DFT results

We ran r²SCAN+D3(BJ) on a sheet of monoclinic Sb₄Se₃Te₃ (space group Pm) (2 ML) and found that its mean nearest-neighbour distance is 2.842 Å, its distance between the outermost atomic planes is 17.40 Å and its average interlayer spacing is 10.04 Å.

We ran PBE on a (112̄0)-oriented surface of rhombohedral HgZnSeTe (space group R3m) (d_slab = 4.4 Å) and found that its mean nearest-neighbour distance is 2.533 Å, its distance between the top and bottom atomic planes of the slab is 3.077 Å and its min. internuclear distance is 2.404 Å.

We ran PBEsol on a (001)-oriented surface of orthorhombic PtCo₂Si₆ (space group Immm) (d_slab = 17.1 Å) and found that its mean nearest-neighbour distance is 2.306 Å, its distance between the top and bottom atomic planes of the slab is 15.30 Å and its min. internuclear distance is 2.245 Å.

When a (001)-oriented surface of monoclinic zinc tin trioxide (space group C2/m) (d_slab = 7.7 Å) is calculated with PBE, the mean nearest-neighbour distance is 1.977 Å, the distance between the top and bottom atomic planes of the slab is 6.857 Å and the min. internuclear distance is 1.897 Å.